Calculations on the point defect v_Cu[0] in In2HgCu2S5 (space group C222_1, no. 20) (μ_Cu at the Cu-rich limit) with DFT (r2SCAN) yield a formation energy of 0.77 eV.
With DFT (r2SCAN), we obtain for Sc3BO6 (space group Pnma, no. 62) a formation energy of -3.53 eV per atom.
Calculations on the (10-10) surface of NbW4 (space group R-3m) with DFT (r2SCAN) yield a surface energy of 3.55 J/m².
With DFT (PBEsol), we obtain for Hf2GeN (space group P6_3/mmc, no. 194) a formation energy of -1.23 eV per atom.
With DFT (r2SCAN), we obtain for PbHf2C(0001) surface (space group P6_3/mmc, no. 194) an adsorption energy of whole H2O in r2SCAN of -0.88 eV.
With r2SCAN+U+rVV10, we obtain for Mg2MnWO6 (space group R3) a volume of 10.8 Å³ per atom.
With DFT (r2SCAN), we obtain for Hf12Sn3TcO32 (space group C2) (remark: the magnetic order is undecided) a magnetic moment of 0.06 μB per atom.
Calculations on In2CoLa6 (space group P-62m, no. 189) with DFT (r2SCAN) yield a volume of 30.8 Å³ per atom.
With r2SCAN+rVV10, we obtain for CdSrSbH(02-21) surface (space group P3m1, no. 156) a surface energy of 0.70 J/m².
Calculations on RuAu8Cs8I15Br8 (space group P1, no. 1) with hybrid DFT (HSE06) yield a computed band gap of 0.00 eV.
With DFT (r2SCAN), we obtain for HfZrN (space group P-3m1) a shear modulus of 83 GPa and a Young's modulus of 215 GPa.
With r2SCAN+rVV10, for its lowest face, we obtain for Sr5Si2P (space group I4/mcm, no. 140) a surface energy of 0.59 J/m² and a work function of 3.11 eV.
Calculations on Ga3Zr3C5 (space group P6_3/mmc, no. 194) with DFT (r2SCAN) yield a magnetic moment of 0.00 μB per atom.
Calculations on Cu3Pd2La3(21-31) surface (space group P-62m, no. 189) with DFT (r2SCAN) yield a surface energy of 0.91 J/m².
With an optimally tuned hybrid (PBE-based, with a spin-orbit correction), we obtain for AlGa2Sb3 (space group I-4m2, no. 119) a computed excess of the least direct gap over the band gap, by the optimally tuned hybrid of 0.00 eV.
Calculations on Pd5YSb (space group P4/mmm, no. 123) with DFT (r2SCAN) yield a formation energy of -0.71 eV per atom.